Simulation summary

optB88-vdW//rev-vdW-DF2 run on CH2NH* dissociation to CH2* + NH* over the Ru/Si-terminated CsCl-type RuSi(110) slab (remark: not checked against measurements) finished: reaction energy with each species adsorbed separately = 0.03 eV
BEEF-vdW on rescaled rev-vdW-DF2 geometries run on single N-for-Si substitution in the terminating Si plane of IrSi(011), axis convention b < a < c (remark: the same calculation in rev-vdW-DF2 missed its lab check on pure metals) finished: ΔE for host + NH3(g) → host with N in place of one Si + 3/2 H2(g) + Si(s) = 3.60 eV, segregation energy ΔE_seg referenced to a like site 4.5 Å beneath the surface (negative values favour this site) = -1.59 eV
HSE06 on r2SCAN+rVV10 geometries run on free-standing (001) slab of polar orthorhombic (Pca21) HfO2 with 8 cation layers, 26 Å² surface cell, each face with 2 O replaced at 2 F per O, polar along [001], faces identified by polarization as cut (remark: not checked against measurements; the film left that phase as it relaxed, and what it became depends on the search) finished: slab excess energy over the bulk crystal and isolated HF and H2O at 0 K, divided by the combined area of both faces = -1.574 J m-2, energy above the monoclinic bulk (space group P21/c), with HF and H2O referenced to the free molecules at 0 K = -249.3 meV per cation, vacuum level on the side the polarization points toward minus that on the opposite side = 0.00 eV
LDA + Kubo-Greenwood on PBEsol geometries run on a-W36Si54N10, simulated melt quench, clamped nuclei (remark: the same calculation in r2SCAN missed its lab check on glasses; the true value may be far higher, owing to localization; such Si-rich glasses come out far too low; a learned potential made the glass) finished: residual electrical resistivity = 279 uOhm cm
r2SCAN run on amorphous InGaZnO_x (In/Ga/Zn molar ratio 1/4/1), Ga atom (bonded to 4 O; to 5 O without the defect; 2.12 Å from the defect) at an O vacancy (charge 0; the missing O was bonded to 3 Ga; nearest metals Ga at 1.4 Å, Ga at 1.6 Å, Ga at 2.1 Å, Ga at 2.8 Å and Ga at 3.4 Å) (remark: not checked against measurements; a learned potential made the glass; with the core hole its sign may differ) finished: initial-state ΔBE(Ga 1s) vs. the Ga mean in the defect-free film = 0.51 eV, ΔEB(Ga 1s, initial state) with respect to the same site in the defect-free cell = 0.40 eV
rev-vdW-DF2 with HSE06 band edges run on zinc-blende InAs [F-43m], Ag on In's site, with the pure elements as reservoirs (remark: not checked against measurements) finished: formation energy (EF = Eg/2) = 2.27 eV, lowest-formation-energy charge state at midgap = -1 e
scalar-relativistic r2SCAN run on neutral Fe atom interacting with a neutral Ta atom in vacuum, lowest state identified, spin-unrestricted SCF finished: ⟨S²⟩ value at R = 1.3 Å = 0.76, ⟨S²⟩ value at R = 1.4 Å = 0.76, ⟨S²⟩ value at R = 1.5 Å = 0.76, ⟨S²⟩ value at R = 1.6 Å = 0.76, ⟨S²⟩ value at R = 1.8 Å = 1.49
PBEsol run on NTi [Fm-3m], equitriaxial tensile stress state (remark: past the first instability in r2SCAN) finished: mean stress σm in hydrostatic tension at 18% mean normal strain = 50.7 GPa, mean stress σm in hydrostatic tension at 20% mean normal strain = 50.0 GPa, mean stress σm in hydrostatic tension at 22% mean normal strain = 48.8 GPa
r2SCAN-D4//ωB97X-D3(BJ) run on the gas-phase dissociation SeMe(iPr) → SeMe + iPr (remark: not checked against measurements) finished: BDE(0 K) = 2.28 eV
transition-state theory on r2SCAN+rVV10 run on clean (110) surface of tungsten, bis(cyclopentadienyl)dimethylhafnium adsorbed on a full inhibitor layer of butanal (bound by butanal → C4H7O* + ½ H2; 4.0 per nm²), less one molecule per cell,, 1.48 nm² supercell (remark: not checked against measurements; with estimated vibrations) finished: kB T² d ln k_des/dT for molecular desorption at 250 °C = 0.83 eV, log10 of the prefactor of molecular desorption in s⁻¹ at 250 °C = 17.8, log10(k_des/s⁻¹) for molecular desorption at 150 °C = 7.9, log10(k_des/s⁻¹) for molecular desorption at 250 °C = 9.8, log10(k_des/s⁻¹) for molecular desorption at 350 °C = 11.1
r2SCAN run on amorphous InGaZnO_x (In/Ga/Zn molar ratio 2/2/1), O atom (bonded to 3 Ga at 1.87 to 1.93 Å), no defects, quench #8 (remark: such values missed their lab check; a learned potential made the glass) finished: C_Q (e²qQ/h) of ¹⁷O = 5.97 MHz, asymmetry ηQ of the quadrupole coupling tensor = 0.51
HISS run on 4H-CSi [P63mc], vacancy–As defect pair (V_C–As_Si), on the hexagonal C and hexagonal Si sites, net moment 1 μB at charge +2 and 0 μB at charge +1 (remark: such values missed their lab check) finished: emission FWHM at 0 K for electron capture in charge state +2 = 0.37 eV, PL FWHM (0 K, hole capture, initial charge +1) = 0.38 eV